Crystal	Space group	Case	Functional	Remark	Result
SrCaSn	Pnma	-	r2SCAN+rVV10	-	net spin moment 0.00 Bohr magnetons per atom
PbTi<sub>2</sub>O<sub>5</sub>	Pnma, #62	without spin polarization	r2SCANh	-	calculated bandgap 3.52 eV
chalcopyrite BeSiAs<sub>2</sub> (110)	I-42d, #122	-	the study of adsorption in HSE06 (starting from r2SCAN's structures)	-	HSE06 ΔE<sub>ads</sub>(O) 0.07 eV; HSE06 ΔE<sub>ads</sub>(S) -0.18 eV; HSE06 adsorption energy of O relative to that of S 0.24 eV
LiGdMgN<sub>2</sub>	P3m1, #156	-	r2SCAN meta-GGA	-	modulus of elasticity in shear 96 GPa; modulus of elasticity in tension 231 GPa
Be<sub>2</sub>GeSiAs<sub>4</sub>	I-4, #82	-	HSE06 hybrid DFT	-	calculated minimum vertical gap between the valence and conduction bands 1.71 eV; calculated band gap with SOC 1.14 eV; theoretical density 4.51 g/cm^3; energy above the lowest-energy combination of other phases 1 meV per atom
BaPd<sub>4</sub>AlSi<sub>2</sub>	P4/mmm, #123	-	r2SCAN meta-GGA	-	formation energy -0.67 eV/atom
YZrPt<sub>2</sub>	Amm2, #38	-	r2SCAN meta-GGA	-	net spin moment 0.00 Bohr magnetons per atom
Ca<sub>23</sub>HgSn<sub>4</sub>O<sub>32</sub> (110)	Cmmm, #65	-	r2SCAN meta-GGA	-	E<sub>surf</sub> 0.77 J/m²
BiCoGeO<sub>5</sub>	Pbam, #55	-	r2SCAN+U	the crystal is unstable	reaction energy for O<sub>2</sub> evolution -0.54 eV per molecule
Li<sub>2</sub>Cd<sub>29</sub>Sn<sub>2</sub>Te<sub>32</sub>	P-4m2, #115	-	r2SCAN meta-GGA	-	bulk modulus B<sub>0</sub> 38 GPa
cobalt aluminum oxide	Fd-3m, #227	-	r2SCAN+U+rVV10	-	bulk modulus B<sub>0</sub> 215 GPa
Bi<sub>2</sub>HgO<sub>4</sub>	C2/m, #12	-	r2SCAN+D4	-	theoretical density 9.42 g/cm^3
CuNbMo2Se6	Pm	-	r2SCAN+rVV10	-	net spin moment 0.00 Bohr magnetons per atom
B20 RuGe	P213	-	r2SCAN meta-GGA	-	average volume per atom 14.3 A^3/atom
LaYI<sub>4</sub>Br<sub>2</sub> (001)	C2, #5	-	r2SCAN meta-GGA	-	ionization potential (IP) 7.13 eV
Sr<sub>23</sub>O<sub>22</sub>(O<sub>2</sub>)<sub>2</sub>	P4mm, #99	-	r2SCAN meta-GGA	the magnetic order is undecided	net spin moment 0.04 Bohr magnetons per atom
KMgHfF<sub>7</sub>	Cmcm, #63	-	HSE06 hybrid DFT	-	calculated minimum vertical gap between the valence and conduction bands 9.24 eV
CuHgPS<sub>4</sub>	Pna2<sub>1</sub>, #33	-	HSE06 hybrid DFT	-	calculated bandgap 2.18 eV
Na5AgGe2Se7	C2/c	-	HSEsol	-	calculated minimum vertical gap between the valence and conduction bands 2.09 eV; calculated band gap with SOC 2.08 eV; theoretical density 4.04 g/cm^3; energy above the lowest-energy combination of other phases -5 meV per atom
calcium metaniobate	P2<sub>1</sub>/c, #14	H interstitial defect	the study of a defect (r2SCAN, against HSE06's band edges, with one trapped carrier's self-interaction removed)	-	defect formation energy E<sub>f</sub> (E<sub>F</sub> at midgap, most favorable chemical potentials) -0.24 eV
Y<sub>2</sub>Ir<sub>6</sub>Si	Fm-3m, #225	neutral vacancy on the Y sublattice	r2SCAN with the RPA's correction	-	RPA-corrected E<sub>f</sub>(V_Y) 6.75 eV
MgBeTe<sub>2</sub>	I-42d, #122	-	HSE06 hybrid DFT	-	calculated minimum vertical gap between the valence and conduction bands 2.86 eV; calculated band gap with SOC 2.58 eV; theoretical density 4.35 g/cm^3; energy above the lowest-energy combination of other phases 39 meV per atom
Ti9N10	P-4	-	r2SCAN meta-GGA	-	theoretical density 5.03 g/cm^3; energy above the lowest-energy combination of other phases 45 meV per atom; atomization energy per atom 6.58 eV/atom; Fermi-level density of states 0.31 per eV per atom
CaSn(PO<sub>4</sub>)<sub>2</sub>	C2/m, #12	-	r2SCAN meta-GGA	-	theoretical density 3.83 g/cm^3; energy above the lowest-energy combination of other phases 2 meV per atom; atomization energy per atom 5.45 eV/atom
RbHf3TiN5	R3m	-	r2SCAN meta-GGA	-	calculated bandgap 0.00 eV
GeSi<sub>3</sub>C<sub>4</sub>	I-42m, #121	B dopant on a C site	r2SCAN+rVV10, against HSE06's band edges	-	deepest defect transition level, from the nearer of the VBM and CBM 0.71 eV; acceptor transition level of the dopant relative to the valence-band maximum 0.71 eV
Bi10Se3	R-3m	-	r2SCAN+rVV10	-	theoretical density 9.05 g/cm^3; energy above the lowest-energy combination of other phases 8 meV per atom; atomization energy per atom 2.74 eV/atom; Fermi-level density of states 0.07 per eV per atom
AlSi<sub>2</sub>S	P-3m1, #164	-	HSE06 hybrid DFT	-	formation energy -0.48 eV/atom
Pt2Nb11N10	R3m	-	r2SCAN meta-GGA	-	theoretical density 9.67 g/cm^3; energy above the lowest-energy combination of other phases 85 meV per atom; atomization energy per atom 6.82 eV/atom; Fermi-level density of states 0.25 per eV per atom
Na<sub>2</sub>SrBi<sub>3</sub>ReO<sub>13</sub>	P-3, #147	-	HSE06 hybrid DFT	-	calculated bandgap 2.69 eV
Sr<sub>2</sub>As<sub>7</sub>I	P2<sub>1</sub>3, #198	-	r2SCAN meta-GGA	-	bulk modulus B<sub>0</sub> 29 GPa
Tl<sub>2</sub>ZnSnS<sub>4</sub>	I-42m, #121	-	r2SCAN meta-GGA	-	theoretical density 5.97 g/cm^3; energy above the lowest-energy combination of other phases 32 meV per atom; atomization energy per atom 3.19 eV/atom